Calculated properties

When SrCu2As2 in P-3m1 (+2.4% biaxial strain in the (0001) plane) is calculated with DFT (PBEsol), the electronic density of states near the Fermi level (within about 0.2 eV) is 0.698 states/eV per atom, the E_strain is 4.277 meV per atom and the mean in-plane stress σ∥ (positive = tensile) is 1.226 GPa.
We ran DFT-LDA on NbSi3C4 in P3m1, no. 156 and found that its electronic density of states near the Fermi level (within about 0.2 eV) is 0.321 states/eV per atom.